First-principles data

According to one-shot HSE06 on r²SCAN+rVV10 orbitals and geometries, an isolated slab with 6 metal-atom layers built from bulk ferroelectric Pca21 HfO2 in the (001) orientation (polar axis c, with 1 HF taken up on each face per 26 Å² cell, faces named by its polarization as cut) (remark: not checked against measurements) has a total energy of the corresponding bulk phase relative to the bulk m-phase (P21/c) of 71.9 meV per cation. At the scalar-relativistic ωB97M-V level, the In–Hg pair (neutral atoms, isolated) (lowest electronic state found, relative to the separate atoms) (remark: not checked against measurements) shows a pair interaction energy at an interatomic distance of 0.4 Å of 8562.3 eV, a pair interaction energy at an interatomic distance of 0.45 Å of 5977.4 eV, a pair interaction energy at an interatomic distance of 0.5 Å of 4319.2 eV, a pair interaction energy at an interatomic distance of 0.6 Å of 2419.3 eV, a pair interaction energy at an interatomic distance of 0.7 Å of 1401.0 eV and a pair interaction energy at an interatomic distance of 0.8 Å of 834.2 eV. According to hybrid DFT (HSE06), Sb_W in free-standing monolayer 2H-WSe2 (remark: not checked against measurements) has a formation energy when neutral (from solid Sb and bcc W) of 5.02 eV. At the RPBE + a wind-force scattering model level, a single Al self-diffusion hop by the vacancy mechanism in AlRe2 (space group I4/mmm, No. 139) (2.98 Å jump with fractional vector -1, 0, 0) (remark: the same calculation in r2SCAN missed its lab check; the calculated sign isn't robust; its sign is often wrong in transition metals) shows a wind effective charge–resistivity product K for current along the hop direction (negative if the atom is pushed with the electrons) of 18 μΩ·cm. At the HSE06+D3(BJ)//r²SCAN+rVV10 level, Au_4/ML-WS2 (ML = monolayer) (lowest form found, unreacted with the surface) (remark: the same calculation in r2SCAN+rVV10 missed its lab check) shows an energy per atom to break the cluster up completely into isolated adatoms on the surface of 1.23 eV, a mean adsorption energy per atom relative to free atoms (positive = exothermic) of 2.12 eV and a fragmentation energy, N → 2 + 2 atoms, both fragments adsorbed of 1.09 eV. According to rev-vdW-DF2//r²SCAN+rVV10, the reaction MoO2Cl2 → MoO2Cl* + Cl* at a full inhibitor layer of thiophene (bound by thiophene → C4H3S* + ½ H2; 3.9 per nm²), less one molecule per cell, on bare TiN(100) (1.78 nm² cell) (remark: not checked against measurements; its electronic state is in doubt; the inhibitors move aside, over an unknown barrier) has a ΔETS (vs. separated reactants) of -2.91 eV, an Ea from the adsorbed state of 0.77 eV, an ETS(inhibited) − ETS(uninhibited), each at its best site of 0.34 eV and a reaction energy before product desorption, relative to the separated reactants of -3.30 eV. According to PW6B95-D3(BJ)//ωB97X-D3(BJ), the homogeneous gas reaction in which SiF4 and Al(C2H5)3 swap ligands to yield SiF3CH2CH3 and Al(C2H5)2F (remark: not checked against measurements) has an enthalpy of activation at 298 K (singlet pathway, from separated reactants) of 19.2 kJ/mol. According to HISS, a stack of Al2O3 on As-terminated In0.5Ga0.5As(001) (interface 1, the upper As-terminated (001) face of In0.5Ga0.5As against Al2O3) (remark: one small model of the interface; the alloy is an ordered stand-in; the same calculation in HSE06 missed its lab check) has a valence band discontinuity, Ev(In0.5Ga0.5As) − Ev(amorphous Al2O3) of 4.67 eV and a CB offset for electrons in In0.5Ga0.5As at the barrier of amorphous Al2O3, EC(a-Al2O3) − EC(In0.5Ga0.5As) of 0.99 eV.